Task: estimate the r2SCAN meta-GGA result for a Zn atom (bonded to 5 O; 3.89 Å from the defect) at an O vacancy holding two H (charge 0; as two H on metals; the missing O was bonded to 3 Zn; nearest metals Zn at 1.6 Å, Zn at 2.1 Å, Zn at 2.3 Å, Zn at 3.1 Å and In at 3.7 Å) in amorphous InGaZnO$_{4}$ quenched at 270 K/ps (remark: not checked against measurements; a learned potential made the glass; with the core hole its sign may differ).
Answer: initial-state Zn 1s binding-energy shift (relative to its element's mean in the defect-free film) -0.16 eV and initial-state Zn 1s binding-energy shift (relative to the same atom without the defect) -0.10 eV